Relaxed structures from a DFT study of the etch step (*Si)(*SiH)SiI2 + HI(g) → (*Si)SiI3 + *SiH2 (HI breaking the Si-Si chain bond; once the site has reacted with 1 HI) on Si(110), with one H on each top Si atom

They can include metastable forms, forms that only their symmetry keeps from distorting, and reference structures, such as a clean host or a free molecule. Many lattices were held, and may come from another functional. Learned potentials proposed many of the starting structures, and made any amorphous part.

A slab (24 H, 2 I and 60 Si atoms), relaxed in r2SCAN+rVV10 with the first 24 atoms held:
86
Lattice="11.531 0 0 0 10.8715 0 0 0 27.5" pbc="T T F"
H 0 0.874 6
H 3.844 0.874 6
H 7.687 0.874 6
H 1.922 3.203 6
H 5.766 3.203 6
H 9.609 3.203 6
H 0 6.309 6
H 3.844 6.309 6
H 7.687 6.309 6
H 1.922 8.639 6
H 5.766 8.639 6
H 9.609 8.639 6
Si 0 0 7.214
Si 3.844 0 7.214
Si 7.687 0 7.214
Si 1.922 4.077 7.214
Si 5.766 4.077 7.214
Si 9.609 4.077 7.214
Si 0 5.436 7.214
Si 3.844 5.436 7.214
Si 7.687 5.436 7.214
Si 1.922 9.513 7.214
Si 5.766 9.513 7.214
Si 9.609 9.513 7.214
Si 0.018 1.37 9.11
Si 3.857 1.369 9.124
Si 7.668 1.369 9.128
Si 1.935 2.718 9.109
Si 9.609 2.697 9.106
Si 3.852 6.778 9.145
Si 7.671 6.784 9.118
Si 11.525 6.801 9.11
Si 1.93 8.145 9.122
Si 5.76 8.154 9.123
Si 9.593 8.157 9.125
Si 5.765 2.743 9.193
Si 0.023 0.017 11.018
Si 3.848 0.018 11.038
Si 9.604 4.05 11.011
Si 1.925 4.059 11.027
Si 7.688 5.401 11.017
Si 11.524 5.408 10.992
Si 1.944 9.518 11.026
Si 5.754 9.516 11.036
Si 9.602 9.603 10.982
Si 7.65 0.046 11.065
Si 3.847 5.408 11.075
Si 5.755 4.046 11.218
Si 7.789 6.879 12.804
Si 11.526 6.866 12.809
Si 1.899 2.705 12.944
Si 9.592 2.71 12.939
Si 1.954 8.117 12.907
Si 5.8 8.101 12.907
Si 9.657 8.258 12.859
Si 3.802 1.299 13.016
Si 7.658 1.358 13.047
Si 11.515 1.35 12.95
Si 3.877 6.735 13.007
Si 5.695 2.671 13.255
H 6.525 4.984 14.622
Si 7.882 5.643 14.747
Si 11.492 5.577 14.706
Si 1.768 4.143 14.781
Si 9.667 4.148 14.777
Si 1.877 9.418 14.832
Si 5.8 9.408 14.825
Si 9.642 9.5 14.847
Si 3.835 10.66 14.82
Si 0.021 10.848 14.854
Si 7.694 10.786 14.898
Si 3.72 5.44 15.009
Si 5.262 3.723 15.531
H 1.402 3.307 15.946
H 11.503 6.408 15.948
H 7.838 6.559 15.913
H 9.816 3.33 16.008
H 1.829 8.536 16.036
H 5.789 8.523 16.029
H 9.68 8.564 16.01
H 3.869 0.525 16.098
H 7.662 0.746 16.137
H 0.057 0.833 16.077
H 3.577 6.366 16.17
I 7.084 3.758 17.282
I 3.735 2.742 17.397

A slab (25 H, 3 I and 60 Si atoms), relaxed in r2SCAN+rVV10 with the first 24 atoms held:
88
Lattice="11.531 0 0 0 10.8715 0 0 0 27.5" pbc="T T F"
H 0 0.874 6
H 3.844 0.874 6
H 7.687 0.874 6
H 1.922 3.203 6
H 5.766 3.203 6
H 9.609 3.203 6
H 0 6.309 6
H 3.844 6.309 6
H 7.687 6.309 6
H 1.922 8.639 6
H 5.766 8.639 6
H 9.609 8.639 6
Si 0 0 7.214
Si 3.844 0 7.214
Si 7.687 0 7.214
Si 1.922 4.077 7.214
Si 5.766 4.077 7.214
Si 9.609 4.077 7.214
Si 0 5.436 7.214
Si 3.844 5.436 7.214
Si 7.687 5.436 7.214
Si 1.922 9.513 7.214
Si 5.766 9.513 7.214
Si 9.609 9.513 7.214
Si 0.016 1.369 9.111
Si 3.858 1.369 9.123
Si 7.67 1.369 9.13
Si 1.935 2.716 9.108
Si 9.609 2.7 9.109
Si 3.852 6.779 9.144
Si 7.672 6.783 9.119
Si 11.525 6.802 9.11
Si 1.929 8.145 9.123
Si 5.761 8.154 9.123
Si 9.593 8.156 9.125
Si 5.766 2.743 9.192
Si 0.021 0.014 11.019
Si 3.85 0.015 11.036
Si 1.925 4.059 11.024
Si 9.605 4.053 11.015
Si 7.687 5.404 11.023
Si 11.526 5.41 10.994
Si 1.945 9.518 11.027
Si 5.757 9.515 11.038
Si 9.602 9.598 10.985
Si 7.652 0.045 11.068
Si 3.847 5.41 11.073
Si 5.755 4.047 11.215
Si 0.002 6.869 12.813
Si 7.785 6.879 12.817
Si 1.898 2.701 12.935
Si 9.593 2.709 12.941
Si 1.958 8.127 12.916
Si 5.797 8.108 12.917
Si 9.659 8.254 12.864
Si 3.8 1.296 13.01
Si 11.514 1.346 12.952
Si 3.877 6.738 13.002
Si 7.658 1.356 13.052
Si 5.692 2.667 13.246
H 6.54 4.946 14.608
Si 11.505 5.576 14.707
Si 1.776 4.134 14.774
Si 9.68 4.147 14.78
Si 7.886 5.632 14.755
Si 1.883 9.426 14.847
Si 5.793 9.413 14.84
Si 3.835 10.681 14.832
Si 9.643 9.495 14.852
Si 0.019 10.848 14.86
Si 7.695 10.781 14.904
Si 3.72 5.443 15.001
Si 5.283 3.74 15.514
H 1.417 3.289 15.936
H 7.807 6.528 15.936
H 9.843 3.33 16.009
H 11.516 6.403 15.95
H 1.84 8.542 16.049
H 5.775 8.526 16.043
H 9.679 8.558 16.013
H 3.867 0.579 16.094
H 7.672 0.739 16.144
H 0.049 0.838 16.079
H 3.558 6.372 16.156
I 7.112 3.682 17.253
I 3.73 2.803 17.442
H 4.306 5.284 18.616
I 4.66 6.774 19.176

A slab (25 H, 3 I and 60 Si atoms), relaxed in r2SCAN+rVV10 with the first 24 atoms held:
88
Lattice="11.531 0 0 0 10.8715 0 0 0 27.5" pbc="T T F"
H 0 0.874 6
H 3.844 0.874 6
H 7.687 0.874 6
H 1.922 3.203 6
H 5.766 3.203 6
H 9.609 3.203 6
H 0 6.309 6
H 3.844 6.309 6
H 7.687 6.309 6
H 1.922 8.639 6
H 5.766 8.639 6
H 9.609 8.639 6
Si 0 0 7.214
Si 3.844 0 7.214
Si 7.687 0 7.214
Si 1.922 4.077 7.214
Si 5.766 4.077 7.214
Si 9.609 4.077 7.214
Si 0 5.436 7.214
Si 3.844 5.436 7.214
Si 7.687 5.436 7.214
Si 1.922 9.513 7.214
Si 5.766 9.513 7.214
Si 9.609 9.513 7.214
Si 11.523 1.34 9.134
Si 3.838 1.352 9.143
Si 7.678 1.352 9.122
Si 1.913 2.71 9.134
Si 5.754 2.705 9.114
Si 9.607 2.704 9.113
Si 0.018 6.808 9.13
Si 3.844 6.787 9.136
Si 7.692 6.829 9.084
Si 1.949 8.177 9.147
Si 5.75 8.162 9.13
Si 9.621 8.157 9.121
Si 7.687 5.447 10.948
Si 5.787 4.086 11.002
Si 9.608 4.073 11.013
Si 11.526 5.435 11.038
Si 7.666 10.841 11.022
Si 11.523 10.824 11.042
Si 3.884 0.097 11.143
Si 1.916 4.074 11.051
Si 3.842 5.423 11.059
Si 1.954 9.543 11.082
Si 5.735 9.503 11.068
Si 9.575 9.469 11.067
Si 0.062 1.317 12.936
Si 7.727 1.343 12.908
Si 9.673 2.641 12.88
Si 7.566 6.666 12.937
Si 1.935 2.746 12.994
Si 6.015 2.955 13.045
Si 3.776 6.762 12.997
Si 11.462 6.784 12.963
Si 5.709 8.111 12.978
Si 9.508 8.069 12.982
Si 1.877 8.15 12.983
Si 3.984 1.558 13.091
Si 7.22 4.76 14.343
Si 9.392 3.961 14.773
Si 7.692 10.855 14.825
Si 3.88 0.04 14.893
Si 1.651 4.097 14.896
Si 11.247 5.406 14.854
Si 5.769 9.515 14.863
Si 9.59 9.487 14.855
Si 1.942 9.562 14.867
Si 11.514 10.841 14.853
Si 3.49 5.531 14.988
H 4.62 4.624 15.281
H 6.587 5.187 15.615
H 7.689 0.857 16.038
H 9.427 3.087 15.987
H 11.465 0.848 16.062
H 1.689 3.215 16.103
H 11.234 6.267 16.076
H 3.381 6.498 16.116
H 1.979 8.725 16.104
H 5.783 8.665 16.093
H 9.578 8.656 16.099
H 3.887 0.813 16.175
H 6.716 2.959 16.677
Si 6.645 3.295 18.113
I 7.998 5.285 18.516
I 4.313 3.708 18.675
I 7.517 1.4 19.366

A slab (25 H, 3 I and 60 Si atoms), relaxed in r2SCAN+rVV10 with the first 24 atoms held:
88
Lattice="11.531 0 0 0 10.8715 0 0 0 27.5" pbc="T T F"
H 0 0.874 6
H 3.844 0.874 6
H 7.687 0.874 6
H 1.922 3.203 6
H 5.766 3.203 6
H 9.609 3.203 6
H 0 6.309 6
H 3.844 6.309 6
H 7.687 6.309 6
H 1.922 8.639 6
H 5.766 8.639 6
H 9.609 8.639 6
Si 0 0 7.214
Si 3.844 0 7.214
Si 7.687 0 7.214
Si 1.922 4.077 7.214
Si 5.766 4.077 7.214
Si 9.609 4.077 7.214
Si 0 5.436 7.214
Si 3.844 5.436 7.214
Si 7.687 5.436 7.214
Si 1.922 9.513 7.214
Si 5.766 9.513 7.214
Si 9.609 9.513 7.214
Si 0.018 1.369 9.111
Si 3.856 1.368 9.126
Si 7.668 1.369 9.128
Si 1.935 2.719 9.113
Si 9.609 2.696 9.106
Si 3.851 6.778 9.146
Si 7.671 6.785 9.117
Si 11.527 6.802 9.108
Si 1.93 8.147 9.124
Si 5.759 8.155 9.123
Si 9.595 8.157 9.125
Si 5.764 2.742 9.191
Si 0.024 0.02 11.023
Si 3.846 0.023 11.046
Si 9.605 4.047 11.01
Si 1.925 4.056 11.037
Si 7.69 5.398 11.012
Si 11.524 5.405 10.986
Si 1.944 9.519 11.03
Si 5.752 9.518 11.036
Si 9.604 9.604 10.983
Si 7.65 0.044 11.064
Si 3.846 5.406 11.075
Si 5.755 4.046 11.215
Si 7.789 6.879 12.795
Si 11.52 6.86 12.801
Si 9.593 2.709 12.941
Si 1.948 8.112 12.908
Si 5.801 8.098 12.902
Si 9.656 8.259 12.86
Si 3.8 1.302 13.03
Si 7.661 1.355 13.045
Si 11.518 1.35 12.96
Si 1.898 2.714 12.968
Si 3.875 6.735 13.004
Si 5.702 2.67 13.25
H 6.511 5.011 14.623
Si 11.472 5.588 14.709
Si 7.882 5.653 14.742
Si 9.656 4.146 14.78
Si 1.756 4.163 14.807
Si 1.872 9.401 14.842
Si 5.805 9.401 14.821
Si 3.834 10.641 14.818
Si 9.641 9.499 14.852
Si 0.023 10.842 14.861
Si 7.693 10.788 14.899
Si 3.716 5.451 15.01
Si 5.288 3.752 15.509
H 11.458 6.445 15.928
H 7.846 6.58 15.899
H 1.406 3.337 15.986
H 9.791 3.332 16.016
H 1.827 8.516 16.045
H 5.803 8.517 16.025
H 9.674 8.563 16.015
H 3.876 0.49 16.105
H 0.06 0.827 16.084
H 7.656 0.753 16.135
H 3.604 6.383 16.169
I 7.057 3.838 17.308
I 3.758 2.682 17.377
H 2.422 4.71 18.264
I 1.438 5.89 18.838

A slab (25 H, 3 I and 60 Si atoms), relaxed in r2SCAN+rVV10 with the first 24 atoms held:
88
Lattice="11.531 0 0 0 10.8715 0 0 0 27.5" pbc="T T F"
H 0 0.874 6
H 3.844 0.874 6
H 7.687 0.874 6
H 1.922 3.203 6
H 5.766 3.203 6
H 9.609 3.203 6
H 0 6.309 6
H 3.844 6.309 6
H 7.687 6.309 6
H 1.922 8.639 6
H 5.766 8.639 6
H 9.609 8.639 6
Si 0 0 7.214
Si 3.844 0 7.214
Si 7.687 0 7.214
Si 1.922 4.077 7.214
Si 5.766 4.077 7.214
Si 9.609 4.077 7.214
Si 0 5.436 7.214
Si 3.844 5.436 7.214
Si 7.687 5.436 7.214
Si 1.922 9.513 7.214
Si 5.766 9.513 7.214
Si 9.609 9.513 7.214
Si 0.017 1.37 9.11
Si 3.858 1.369 9.123
Si 7.67 1.369 9.13
Si 1.935 2.717 9.108
Si 9.609 2.699 9.109
Si 3.852 6.779 9.143
Si 7.672 6.783 9.119
Si 11.526 6.801 9.111
Si 1.93 8.145 9.123
Si 5.762 8.154 9.123
Si 9.593 8.156 9.125
Si 5.766 2.743 9.192
Si 0.022 0.015 11.019
Si 3.851 0.015 11.036
Si 1.926 4.059 11.024
Si 9.605 4.052 11.015
Si 7.688 5.403 11.021
Si 11.526 5.409 10.995
Si 1.945 9.518 11.027
Si 5.757 9.515 11.038
Si 9.603 9.598 10.985
Si 7.653 0.045 11.068
Si 3.848 5.409 11.072
Si 5.756 4.047 11.216
Si 0.001 6.866 12.816
Si 7.787 6.88 12.813
Si 1.9 2.7 12.935
Si 9.594 2.71 12.942
Si 1.958 8.123 12.914
Si 5.799 8.107 12.916
Si 9.659 8.255 12.865
Si 3.802 1.297 13.011
Si 11.515 1.346 12.952
Si 3.879 6.737 13.001
Si 7.66 1.356 13.051
Si 5.695 2.668 13.249
H 6.535 4.962 14.612
Si 11.503 5.573 14.713
Si 1.775 4.132 14.773
Si 9.676 4.147 14.782
Si 7.885 5.638 14.754
Si 1.883 9.422 14.844
Si 5.795 9.413 14.838
Si 3.835 10.676 14.828
Si 9.644 9.497 14.852
Si 0.022 10.847 14.859
Si 7.695 10.784 14.905
Si 3.717 5.442 14.998
Si 5.281 3.741 15.516
H 1.42 3.289 15.937
H 7.816 6.542 15.929
H 9.829 3.327 16.011
H 11.522 6.399 15.957
H 1.842 8.539 16.048
H 5.776 8.527 16.042
H 9.681 8.561 16.015
H 3.863 0.569 16.093
H 7.671 0.745 16.143
H 0.054 0.836 16.079
H 3.555 6.373 16.15
I 7.1 3.717 17.266
I 3.737 2.782 17.433
H 4.213 5.256 18.628
I 4.47 6.765 19.192
